DFT results

HSE gives nitrogen substituting for oxygen together with added fluorine near the amorphous Al2O3/amorphous InGaZnO4 interface (z = 6.5 Å into amorphous InGaZnO4, with z = 0 at interface 1) (remark: one site in one model; includes a wider rearrangement of the stack; an unsure charge correction; its depth differs with its charge; not checked against measurements) an E_bind of F (isolated-atom reference, positive = stable against loss of the atom), same charge +4 with and without the atom of 4.90 eV, a binding energy of F relative to a free F atom (positive if bound), Fermi level at the VBM of amorphous InGaZnO4 of 4.90 eV and an energy required to remove the F atom to a free atom, with the Fermi level at midgap of amorphous InGaZnO4 of 4.41 eV.

r2SCAN ΔSCF on r2SCAN+rVV10 geometries gives a surface Ti atom (bonded to 6 N; 2.3 Å below the surface's top heavy atom; one of 12 alike) of bare TiN(111), ending in Ti (remark: its lab check passed, but had no case like this) a ΔEB(Ti 2p3/2) relative to the substrate line of -0.06 eV, an initial-state Ti 2p3/2 chemical shift referenced to the substrate signal of -0.17 eV and a final-state contribution to the Ti 2p3/2 core-level shift relative to the substrate peak of 0.11 eV.

r²SCAN predicts that a Zn atom (bonded to 5 O; to 4 O without the defect; 3.77 Å from the defect) at an O vacancy (charge 0; the missing O was bonded to 2 In and 2 Zn; nearest metals Zn at 1.6 Å, In at 1.7 Å, In at 2.4 Å, Zn at 2.4 Å and Zn at 3.7 Å) in amorphous In-Ga-Zn-O (In:Ga:Zn = 2:1:3) (remark: not checked against measurements; a learned potential made the glass; with the core hole its sign may differ) has an initial-state contribution to the Zn 1s binding energy shift from the average over Zn atoms in the defect-free film of -0.41 eV and an initial-state ΔBE(Zn 1s) vs. the same atom without the defect of -0.11 eV.

PBEsol at r2SCAN's lattice gives the (Zn(Ga)–H(i)) defect complex in monoclinic IGZO (space group P2/m) (Ga and Zn ordered in rows, charge 0, Cs symmetry, local vibrational mode: the 2nd highest of 3, a bend or wag of H across its bond to O) a harmonic vibrational frequency of 911 cm⁻¹.

r2SCAN+rVV10 predicts that CH3F adsorbed on Cl-terminated Si(100)-(2×1) with one Cl per dimer atom (associative (non-dissociative) adsorption at 0.85 nm⁻²) (remark: not checked against measurements) has an electronic adsorption energy ΔE_ads, exothermic negative of -0.17 eV.

r²SCAN gives a freestanding 1.76-nm-thick (111)-oriented thin film of cubic metallic rhodium (space group Fm-3m) (thickness: 8 atomic layers, adsorbate: N (ordered, top side only), coverage: 8 atoms/nm²) (remark: this method missed its lab check on elements' work functions; magnetic here, unlike the bulk, perhaps spuriously; the adsorbed layer is unstable against desorbing as molecules) a (Φ_top + Φ_bottom)/2 of 5.60 eV.

r²SCAN gives interstitial H in amorphous In-Ga-Zn oxide (In:Ga:Zn = 1:1:2) (Fermi level at the conduction band minimum, against ½H2) (remark: a learned potential made the glass; not checked against measurements) a site-to-site standard deviation of the formation energy in charge state +1 of 0.21 eV and a standard deviation σ of the site-resolved formation energies at charge -1 (hydridic H only at charge -1) of 0.26 eV.

scalar-relativistic CCSD(T) gives a free pair of neutral boron and niobium atoms (lowest electronic state found, head-on collision, vs. center-of-mass energy) (remark: not checked against measurements) a distance of closest approach at 1000 eV of 0.3775 Å and a distance of closest approach at 3000 eV of 0.2333 Å.

r2SCAN with half a core hole predicts that an O atom (neighbours Zn at 1.90 Å (which has 4 O), In at 2.12 Å (5 O), Zn at 2.17 Å (5 O), In at 2.18 Å (6 O)) in amorphous ternary oxide containing indium and zinc in a mole ratio of 1 to 3 (defect-free quenched configuration #3, spectral broadening 1 eV, measured ZnO peak used as the energy calibration standard) (remark: not checked against measurements; a learned potential made the glass) has an O K-edge absorption intensity at the top of peak 1 of 4 (as a cross section) of 1.05 Mb, an O K-edge absorption cross section at the 2nd of 4 peaks of 0.97 Mb, an O K-edge XANES peak cross-section (peak 3 of 4) of 0.54 Mb and an absolute height of the 4th of 4 oxygen K-edge XAS peaks of 0.51 Mb.

PW6B95-D3(BJ)//ωB97X-D3(BJ) gives the gas-phase oxidative addition PtCl2(CO)2 + HCl → PtHCl3(CO)2 (remark: the same calculation in ωB97M-V missed its lab check on activation energies) an activation enthalpy at 298 K relative to the separated reactants on the singlet surface of 204.0 kJ/mol.

rev-vdW-DF2 predicts that Ti in place of one Si atom in the top plane of the Si/Ti-terminated Ti5Si3(0001) surface has a perpendicular height of titanium measured from the outermost atoms of the clean surface of 0.07 Å, a deviation of the titanium atom from the regular lattice position of 0.26 Å, a distance d(Ti–Ti) to the nearest Ti of 2.56 Å, a shortest Ti–Si distance of 2.85 Å, a Ti Bader charge of -0.16 e and a maximum host-atom displacement of 0.44 Å.

r2SCAN + harmonic transition-state theory predicts that an O vacancy near the interface of amorphous Al2O3 on amorphous InGa3Zn2O8 (1.7 Å into the amorphous InGa3Zn2O8 from interface 2, total charge +1, reaction: H in the O vacancy → the vacancy + H on a nearby anion) (remark: one path at one site in one model; an end point may not be fully relaxed; the path dips below its end; only H's modes are counted; no tunnelling; not checked against measurements) has a kinetic isotope effect on the reverse rate constant, kH/kD, at 125 °C of 4.4 and a kinetic isotope effect on the reverse rate constant, kH/kD, at 400 °C of 2.5.

GGA-PBEsol gives the O-doped Σ7(111) twist grain boundary in fcc Cu (area per solute atom of 1.16 nm²) (remark: the same calculation in r2SCAN missed its lab check) a solute trapping energy at the most stable trap site relative to an interstitial site in bulk Cu, negative if trapped of -0.81 eV.

binary-encounter-Bethe (BEB) theory on Hartree-Fock orbitals with an ωB97M-V threshold gives gaseous InMe2(CH2SiMe3) (name: dimethyl(trimethylsilylmethyl)indium) (remark: not checked against measurements) a total electron-impact ionization cross section at 10 eV of 0.319 Å², a total electron-impact ionization cross section at 12 eV of 1.09 Å², a total electron-impact ionization cross section at 15 eV of 3.21 Å², a total electron-impact ionization cross section at 20 eV of 9.01 Å², a total electron-impact ionization cross section at 30 eV of 16.9 Å² and a total electron-impact ionization cross section at 50 eV of 23.4 Å².

scalar-relativistic Hartree-Fock predicts that a free pair of neutral calcium and lutetium atoms (lowest electronic state found, relative to the separated-atom limit) (remark: not checked against measurements) has an interaction energy at a separation of 1.3 Å of 48.26 eV, an interaction energy at a separation of 1.4 Å of 34.54 eV, an interaction energy at a separation of 1.5 Å of 25.03 eV, an interaction energy at a separation of 1.6 Å of 18.16 eV, an interaction energy at a separation of 1.8 Å of 9.870 eV and an interaction energy at a separation of 2 Å of 5.611 eV.

r2SCAN-D4//ωB97X-D3(BJ) gives the dissociation of an isolated MgBr(NH2) molecule into Mg(NH2) and Br⁻ upon capture of a free electron (remark: not checked against measurements) a thermodynamic threshold energy at 0 K of 0.88 eV.